{"formula": "KPb2F5", "sg": "I4/mmm", "xc": "LDA", "hole effective mass mh* harmonically averaged over directions [m0]": 1.289}
{"formula": "yttrium disilicate (Y2Si2O7)", "sg": "P21/m, monoclinic", "xc": "PBEsol", "hole effective mass mh* harmonically averaged over directions [m0]": 4.236}